DFT results

1. monoclinic HfO2, gold interstitial defect, net magnetization 1 μB (q = +2), 0 μB (q = +1): HSE (remark: one charge is never the lowest (negative U)) total mass-weighted distortion ΔQ (+2/+1) 13.47 amu^½ Å, largest atom displacement on changing charge state, +2/+1 0.89 Å